Computed values

Compound  Space group  Functional  Result
Sc3AgAl  Cmcm  r²SCAN  log moment slope with log volume -0.42; hydrostatic bulk modulus 75.3 GPa
Sr2RhTaO6  I4/m  r²SCAN  hole mass (in the ab plane) 3.0 m_e; hole mass (along c) 1.5 m_e
Ba3ZnMo2O9  C2  r2SCAN+U shifted to the HSE06 gap  calculated onset above band gap 0.60 eV; onset of direct absorption at 10 per μm 1.95 eV; direct absorption at 589 nm 28 per μm; efficiency of an ideal solar cell 0.5 μm thick by direct absorption 13.6 %
NiMn(PO4)2  R3  r2SCAN+U shifted to the HSE06 gap  refractive index at 589 nm (across c) 2.18; refractive index at 589 nm (along c) 2.21
Rh4GaAs  Pmc21  r²SCAN  field gradient Vzz (Ga) 3.97 ×10²¹ V/m²; field gradient's asymmetry (Ga) 0.45; quadrupole coupling size (Ga) 16.4 MHz; highest NQR line (Ga) 8.49 MHz; field gradient Vzz (As) 5.90 ×10²¹ V/m²; field gradient's asymmetry (As) 0.35
SbTe2  Cmce  r2SCAN+rVV10  resistivity times mean free path along worst axis 41.2 ×10⁻¹⁶ Ω m²
TiVZn6  P-6m2  r²SCAN  states at the Fermi level per eV per atom of its element (Ti 3d) 1.40; states at the Fermi level per eV per atom of its element (V 3d) 1.29; states at the Fermi level per eV per atom of its element (Zn 3d) 0.014
BiSnF5  Cm  r²SCAN  hole mass (at 2° from a) 1.2 m_e; hole mass (along b) 4.5 m_e; hole mass (at 2° from the normal to the ab plane) 14 m_e